First-principles data

tetragonal RuRhPt2Al4 (space group P4mm, tetragonal) by PET-OMat-S (machine-learned potential) (remark: without LO-TO splitting) => maximum zone-center phonon frequency (no LO-TO splitting) 401 cm-1